First-principles data

Heusler MnCo2Si (Fm-3m), In substituting for Co, 25% In / PBEsol+DMFT / highest long-lived on-site d-electron moment in the paramagnetic (PM) phase 3.026 μB / largest instantaneous d-electron local moment 3.286 μB
PbBiVO5 (P-1) / DFT-HSE06 / calculated width of the largest electronic gap close to EF 4.075 eV / calculated energy gap between occupied and unoccupied states 4.075 eV